Ag<sub>2</sub>TaBr<sub>8</sub> (No. 10) by r2SCAN+rVV10 => colour CIELAB (L*) 55, colour CIELAB (a*) 1, colour CIELAB (b*) 8, colour CIELAB (C*) 8
Mn<sub>3</sub>InC (No. 221) by r²SCAN => colour CIELAB (L*) 75, colour CIELAB (a*) 0.00, colour CIELAB (b*) 3, colour CIELAB (C*) 3
Os (P63/mmc) by r²SCAN => colour CIELAB (L*) 76, colour CIELAB (a*) 2, colour CIELAB (b*) -12, colour CIELAB (C*) 12
Sc4Mg2Zr (Cmmm) by r²SCAN => colour CIELAB (L*) 81, colour CIELAB (a*) 3, colour CIELAB (b*) 3, colour CIELAB (C*) 4
YbHfRh2 (P4/mmm) by r²SCAN => colour CIELAB (L*) 74, colour CIELAB (a*) 1, colour CIELAB (b*) 12, colour CIELAB (C*) 12
SrTaO<sub>3</sub> (No. 127) by r²SCAN => colour CIELAB (L*) 61, colour CIELAB (a*) 39, colour CIELAB (b*) 51, colour CIELAB (C*) 64
ZrMnIr2 (P4/mmm) by r²SCAN => colour CIELAB (L*) 78, colour CIELAB (a*) 0.00, colour CIELAB (b*) -3, colour CIELAB (C*) 3
La<sub>2</sub>In<sub>3</sub>Al<sub>2</sub> (No. 12) by r²SCAN => colour CIELAB (L*) 82, colour CIELAB (a*) -1, colour CIELAB (b*) 0.00, colour CIELAB (C*) 1
MgInSn (No. 10) by r²SCAN => colour CIELAB (L*) 94, colour CIELAB (a*) -1, colour CIELAB (b*) 6, colour CIELAB (C*) 6
Ca<sub>4</sub>PtAg<sub>3</sub> (No. 6) by r²SCAN => colour CIELAB (L*) 82, colour CIELAB (a*) -1, colour CIELAB (b*) 8, colour CIELAB (C*) 8
Ca2Zn7 (R-3m) by r²SCAN => colour CIELAB (L*) 84, colour CIELAB (a*) 4, colour CIELAB (b*) 0.00, colour CIELAB (C*) 4
La<sub>2</sub>Au<sub>2</sub>Zn (No. 12) by r²SCAN => colour CIELAB (L*) 82, colour CIELAB (a*) 2, colour CIELAB (b*) 8, colour CIELAB (C*) 8
MgNbIr<sub>2</sub> (No. 123) by r²SCAN => colour CIELAB (L*) 79, colour CIELAB (a*) 4, colour CIELAB (b*) 2, colour CIELAB (C*) 4
Sc<sub>4</sub>RuGa<sub>3</sub> (No. 25) by r²SCAN => colour CIELAB (L*) 77, colour CIELAB (a*) 4, colour CIELAB (b*) 5, colour CIELAB (C*) 7
Pd<sub>3</sub>Al (No. 140) by r²SCAN => colour CIELAB (L*) 82, colour CIELAB (a*) -3, colour CIELAB (b*) 1, colour CIELAB (C*) 4
Y<sub>3</sub>In<sub>2</sub>Te<sub>6</sub> (No. 12) by r2SCAN+rVV10 => colour CIELAB (L*) 65, colour CIELAB (a*) 3, colour CIELAB (b*) -12, colour CIELAB (C*) 12